Calculated properties

Task: estimate the HSE06 on r2SCAN geometries result for substitutional C on the Ga site at a perfect screw dislocation in GaAs (F-43m, no. 216) (Burgers vector 1/2⟨110⟩, line along ⟨110⟩, core structure: glide set, reconstructed with a double period, one defect per 16.0 Å of line) (remark: the same calculation in r2SCAN missed its lab check in Si).
Answer: binding energy to the dislocation in charge state +1 (positive = attractive) 1.08 eV and binding energy to the dislocation in charge state -1 (positive = attractive) 2.06 eV

Task: estimate the r2SCAN + SOC + Boltzmann transport with a constant mean free path result for Sr2Bi3 (Pnna) (r2SCAN structure, axes c < b < a) (remark: the same calculation in r2SCAN missed its lab check; without dispersion, so weakly bound layers or chains may lie too far apart; so anisotropic that a polycrystal's value can lie far from the mean).
Answer: ordinary Hall coefficient R_0 at 295 K in a weak field parallel to a (negative for electron-like carriers) 5.29 ×10⁻¹⁰ m³/C, ordinary R_H (B ∥ b, B → 0, 295 K) -17.2 ×10⁻¹⁰ m³/C, 295 K low-field ordinary Hall coefficient (B along c, electrons negative, holes positive) -21.5 ×10⁻¹⁰ m³/C and direction-averaged ordinary low-field Hall coefficient R_H at 295 K (negative for electrons) -11.1 ×10⁻¹⁰ m³/C

Q: What does r2SCAN give for an O atom (of a hydroxyl; neighbours Zn at 2.05 Å (which has 5 O), Zn at 2.11 Å (5 O), In at 2.23 Å (5 O); H at 0.976 Å; 0.98 Å from the defect) at interstitial H (charge -1; as a hydroxyl; nearest metals Zn at 2.5 Å, Zn at 2.6 Å, Ga at 2.7 Å, In at 2.8 Å and Ga at 3.0 Å) in amorphous In-Ga-Zn oxide (In:Ga:Zn = 2:1:1) (remark: not checked against measurements; a learned potential made the glass; the structure isn't a minimum in HSE06; metals trap two of the electrons, and in HSE06 such forms are almost never as stable as charge +1; includes a lasting rearrangement of the glass; without the cell's charged background, about 0.2 eV higher per unit of positive charge; with the core hole its sign may differ)?
A: The O 1s binding energy shift in the initial-state approximation, relative to the O mean in the pristine film is 0.26 eV and the initial-state ΔBE(O 1s) vs. the same atom without the defect is 0.39 eV.

Q: What does rev-vdW-DF2 give for the reaction 2 Ni(tmeda)Cl2(g) + SiHCl3(g) + 3 H2(g) → Ni2Si(s) + 2 tmeda(g) + 7 HCl(g) (tmeda: tetramethylethylenediamine) (remark: this method missed its lab check, putting depositions too far uphill)?
A: The reaction energy without zero-point or thermal corrections is 1.89 eV, the reaction free energy at 200 °C with each gas at 1 bar is -0.78 eV, the reaction free energy at 300 °C with each gas at 1 bar is -1.29 eV and the reaction free energy at 400 °C with each gas at 1 bar is -1.80 eV.

Q: What does PBEsol give for Ir_2 on H-terminated Si(100)-(2×1), one H per dimer atom (most stable isomer identified, with any surface reaction) (remark: the same calculation in r2SCAN+rVV10 missed its lab check; it reacts with the surface, and a lower structure may well be missing)?
A: The cluster binding energy per atom vs. separated adatoms on the surface (positive = bound) is 0.34 eV, the energy per metal atom referenced to the bulk phase of the metal is 1.32 eV and the energy released per atom on forming the adsorbed cluster from free gas-phase atoms (positive if exothermic) is 7.06 eV.

Task: estimate the RPBE//rev-vdW-DF2 result for RuO(acac)(ads) on Ru(10-11) (acac: acetylacetonate) (remark: the same calculation in rev-vdW-DF2 missed its lab check).
Answer: formation energy referenced to solid Ru and gas-phase CH4, H2O and H2 6.56 eV

Q: What does rev-vdW-DF2//r2SCAN+rVV10 give for the reaction YCl* + F* + SiCl4(g) → YCl2* + SiFCl3(g) at a top Y atom (originally bonded to 3 O and 3 F) on Y2O3(111) (bixbyite, Ia-3, fluorinated surface, 3.1 F/nm²) (1.94 nm² supercell) (remark: not checked against measurements; a state may be metastable)?
A: The reaction energy of ligand uptake is -0.38 eV.

Task: estimate the PBEsol result for diffusion of the interstitial H along the Σ9 (221)[1-10] symmetric tilt grain boundary in CsCl-type NiAl (remark: not checked against measurements).
Answer: ΔE_seg (reference: same defect in bulk NiAl, negative = segregation favored) -0.53 eV

Q: What does r2SCAN+rVV10 on rev-vdW-DF2 geometries give for an ordered monolayer of the silanetriol C18H40O3Si (O-H* + R-Si(OH)3 → O-Si(OH)2R* + H2O, R = octadecyl) on β-Si3N4(0001) surface bearing 6.0 OH and 6.0 NH per square nanometer (remark: not checked against measurements; the silanes aren't cross-linked; a small difference, which magnifies errors)?
A: The reaction energy per additional molecule as coverage goes from 2.00 to 4.00 nm⁻² (negative if favourable) is -1.5 eV.

Task: estimate the RPBE on r2SCAN+rVV10 geometries result for individual Li atom on a free-standing 1H-MoSe2 membrane with a defect cut from its upper face by removing one Mo and three Se atoms bonded to it (remark: not checked against measurements; leaving the opening costs more).
Answer: activation energy for passing through the sheet from above, starting from the landing site 0.20 eV and bottom-to-top penetration barrier (E_b) from the as-landed adsorbed state 0.07 eV

Q: What does a mean-field microkinetic model on r2SCAN+rVV10//rev-vdW-DF2 (worse than guessing on published processes) give for thermal ALD of Rh on Rh(111) using Rh(acac)(CO)2 and N2H4 (doses: 10 Pa for 2 s then 100 Pa for 10 s, with 5 s purges, acac: acetylacetonate) (remark: this model missed its lab check; the model has no sink for the precursor's carbon, so any that stays limits growth; the slab's lower magnetic state isn't used)?
A: The lower limit of the ALD temperature window (scanned from 50 to 400 °C) is 300 °C.

Task: estimate the CCSD(T)//ωB97X-D3(BJ) result for the gas-phase dissociative electron attachment e⁻ + GaCl2(NMe2) → GaCl(NMe2)⁻ + Cl (remark: not checked against measurements).
Answer: 0 K thermochemical limit for the reaction 2.02 eV

Q: What does r2SCAN give for an O atom (neighbours Ga at 1.82 Å (which has 4 O), Ga at 1.93 Å (6 O), Ga at 1.98 Å (4 O); 2.76 Å from the defect) at interstitial H (charge -1; as H on metal; nearest metals Ga at 1.7 Å, In at 2.0 Å, Ga at 3.1 Å, Ga at 3.2 Å and Ga at 3.2 Å) in amorphous InGaO_x (In/Ga = 1/5) (remark: such values missed their lab check; a learned potential made the glass; usually not the lowest form at this charge; includes a lasting rearrangement of the glass)?
A: The ¹⁷O quadrupole coupling C_Q (eQV_zz/h) is 4.85 MHz and the asymmetry parameter η of the electric field gradient tensor is 0.29.

Q: What does r2SCAN+rVV10 give for a 6-atom tin nucleus on the clean α-Al2O3(0001) surface (lowest-energy non-flat-lying structure)?
A: The shortest Sn-Sn distance in the cluster is 2.81 Å, the min. distance to a surface oxygen atom is 2.20 Å, the Σq_Bader over the cluster atoms is 0.08 e, the net spin magnetization of the cluster by Hirshfeld partitioning is 0.0 Bohr magnetons and the cluster–support adhesion energy, E_adh (gas-phase cluster fixed in the adsorbed geometry as reference, positive for binding) is 4.37 eV.

Q: What does TASK on r2SCAN geometries give for InAs (F-43m) with Te on 3.12% of the As sites (5.6×10²⁰ cm⁻³) (periodic array of neutral dopants, at the undoped r2SCAN+rVV10 lattice, no spin-orbit coupling) (remark: not checked against measurements)?
A: The free electrons per dopant is 1.

Q: What does r2SCAN+rVV10 give for the reaction MoCl5 → MoCl4* + Cl* at a full inhibitor layer of hexafluoroacetylacetone (enol) (bound by Hhfac → C5HO2F6* + ½ H2; 2.6 per nm²) on bare Mo(110) slab (surface cell area 1.54 nm²) (remark: not checked against measurements)?
A: The ΔE, separated reactants → adsorbed products is -1.34 eV.

Task: estimate the LDA result for NaCl-type Zn0.67Mg0.33O with sodium substituting for 4.17% of the cations and charge-balancing vacancies at 2.08% of the oxygen positions (stress-free, Zn30Mg16Na2O47 SQS supercell, one configuration) (remark: the same calculation in r2SCAN+rVV10 missed its lab check).
Answer: ΔE vs. wurtzite (B4) 9.8 meV per formula unit

Task: estimate the CCSD(T)//ωB97X-D3(BJ) result for the gas-phase ion-pair formation e⁻ + B(allyl)Me2 → BMe2⁺ + allyl⁻ + e⁻ (remark: not checked against measurements).
Answer: 0 K thermochemical limit for the reaction 9.35 eV

Task: estimate the LAK on r2SCAN geometries result for nitrogen-doped SiGe (F-43m) with a dopant concentration of 3.7×10²⁰ atoms/cm³ (1.56% of the silicon replaced) (ordered-alloy model without spin-orbit coupling, periodic arrangement of neutral dopant atoms, undoped bulk r2SCAN cell dimensions) (remark: not checked against measurements).
Answer: calculated doping-induced band gap change between the host-like band edges 0.044 eV

Q: What does r2SCAN with HSE06 band edges give for Zr-site Sc in ferroelectric orthorhombic ZrO2 (remark: less sure for a partly filled d or f shell; the host's gap may be too narrow; this method missed its lab check)?
A: The ε(+1/-1) − E_v is 0.94 eV and the E_c − ε(+1/-1) is 4.56 eV.

Q: What does HSE06 give for an O atom (bonded to 2 Al at 1.72 to 1.83 Å and 1 Zn at 1.92 Å; 0.6 Å into the amorphous Al2O3 from the interface) in a stack of a-Al2O3/a-In3GaZn2O8 stack (remark: one small model of the interface)?
A: The O IAO charge (ground state) is -1.04 e.

Q: What does r2SCAN give for a Ga atom (bonded to 4 O; to 5 O without the defect; 2.28 Å from the defect) at an O vacancy (charge +2; the missing O was bonded to 1 In, 2 Ga and 1 Zn; nearest metals Ga at 2.1 Å, In at 2.2 Å, Ga at 2.3 Å, Zn at 2.4 Å and Ga at 3.6 Å) in a-InGaZnO4 model prepared by cooling at 270 K/ps (remark: such values missed their lab check; a learned potential made the glass; the sign means little, as η is near 1)?
A: The nuclear quadrupole coupling constant C_Q of ⁷¹Ga is 17.3 MHz and the asymmetry parameter η of the electric field gradient tensor is 0.96.

Q: What does ωB97M-V//PBE0-D3(BJ) give for the gas-phase reaction Ir(Me-amd)(C2H4)2 + H2 → IrH(C2H4)2 + HMe-amd (Me-amd: N,N'-dimethylacetamidinato) (remark: not checked against measurements)?
A: The ΔH_rxn at 298 K is 108.0 kJ/mol, the Gibbs energy change on reaction at 298 K and 1 bar is 86 kJ/mol, the Gibbs energy change on reaction at 500 K and 1 bar is 69 kJ/mol and the Gibbs energy change on reaction at 700 K and 1 bar is 53 kJ/mol.

Task: estimate the transition-state theory on r2SCAN+rVV10 result for MoCl5 adsorbed on a full inhibitor layer of 3-hexyne (bound by hexyne → C6H9* + ½ H2; 2.8 per nm²) on bare TiN(100) (1.78 nm² cell) (remark: not checked against measurements; with estimated vibrations).
Answer: Arrhenius activation energy of molecular desorption at 400 °C 2.90 eV, log10(A_des / s⁻¹) for molecular desorption at 400 °C 19.3, log10 of the rate coefficient for molecular desorption in s⁻¹ at 250 °C -8.7, log10 of the rate coefficient for molecular desorption in s⁻¹ at 400 °C -2.4 and log10 of the rate coefficient for molecular desorption in s⁻¹ at 550 °C 1.5

Task: estimate the HSE06 (partly with r2SCAN force constants) + T-matrix and Boltzmann transport result for Sb on C's site in C (Fd-3m) (neutral, 1 unpaired electron, 1e20 defects/cm³) (remark: the same calculation in r2SCAN missed its lab check; leaves out scattering by the defect's spin or reorientation; rough, as its electronic state depends on the k-points; the force constants are rough).
Answer: 300 K lattice thermal conductivity with phonon MFPs boundary-limited to 20 nm 60.0 W m⁻¹ K⁻¹, 300 K lattice thermal conductivity with phonon MFPs boundary-limited to 100 nm 150 W m⁻¹ K⁻¹ and 300 K lattice thermal conductivity with phonon MFPs boundary-limited to 1000 nm 255 W m⁻¹ K⁻¹

Q: What does RPBE on r2SCAN+rVV10 geometries give for a metal-ferroelectric-metal stack of (001)-oriented P4mm PbTiO3 and Pt(001) electrodes at zero bias (9 cation planes thick, ending in PbO, fcc Pt strained to fit the film, abrupt single-domain model) (remark: the same calculation in r2SCAN+rVV10 missed its lab check; the film is so thin that its interfaces distort its middle; includes any change in the interface's bonding)?
A: The n-type Schottky barrier for P away from the electrode relative to P toward it is 0.27 eV.

Task: estimate the r2SCAN+rVV10 result for PH3 on OH-terminated 4H-SiC(0001), all top-layer Si dangling bonds capped by OH (adsorbed without dissociation, 1.02/nm²) (remark: an idealized termination).
Answer: minimum nonbonded P(ads)···O(surf) distance 3.16 Å and largest Δd(P-H) on adsorption -0.001 Å

Q: What does transition-state theory on optB88-vdW//r2SCAN+rVV10 (no better than guessing on published processes) give for the initial uptake of tetrakis(ethylmethylamido)hafnium with no inhibitor on bare Cu(111) versus amorphous Si2N2O with 1.7 NH2, 3.4 OH and 3.4 NH per nm² (precursor pressure of 10 Pa) (remark: r2SCAN+rVV10 missed its lab check on sticking probabilities; first steps on ideal surfaces, not a film's selectivity; one patch of a glass that a learned potential made; the slab has a lower form; this approach missed its lab check on selectivity; uptake on Cu(111) may be too high; uptake on Si2N2O may be too high)?
A: The log10[uptake rate on Cu(111) / uptake rate on Si2N2O] at 150 °C is 0.0, the log10[uptake rate on Cu(111) / uptake rate on Si2N2O] at 250 °C is 0.0 and the log10[uptake rate on Cu(111) / uptake rate on Si2N2O] at 350 °C is -0.3.

Task: estimate the HSE06 on r2SCAN geometries result for an O atom (bonded to 1 In and 3 Ga; to 3 Ga without the defect; 2.43 Å from the defect) at an O vacancy holding one H (charge -1; as H on metal; the missing O was bonded to 4 Ga; nearest metals Ga at 1.7 Å, Ga at 2.0 Å, Ga at 2.2 Å, Ga at 2.2 Å and Ga at 3.3 Å) in amorphous InGaO_x (In/Ga = 1/2) (remark: such values missed their lab check; a learned potential made the glass; it may ionize in a larger cell; metals trap two of the electrons, and in HSE06 such forms are almost never as stable as charge +1).
Answer: ¹⁷O quadrupole coupling C_Q (eQV_zz/h) 4.50 MHz

Task: estimate the HSE06 (partly with r2SCAN force constants) + T-matrix result for Al-site As in wurtzite AlN (P63mc, no. 186) (net charge -2, off-centre As in the optimised geometry) (remark: not checked against measurements; the defect's scattering is probably a little low; a weak resonance can come from the cell's size; from a small supercell, whose images affect the defect strongly).
Answer: resonance frequency for phonon scattering 2.8 THz

Task: estimate the ωB97M-V without VV10//ωB97X-D3(BJ) result for gaseous Sr(O2CH) (name: (formato)strontium) (remark: not checked against measurements).
Answer: mean static electronic polarizability volume α′ 24.9 Å^3

Q: What does scalar-relativistic r2SCAN give for an isolated neutral P–Br atom pair (lowest state found, referenced to the free atoms) (remark: not checked against measurements)?
A: The two-body interaction energy at 1.8 Å separation is -1.096 eV and the two-body interaction energy at 2 Å separation is -2.791 eV.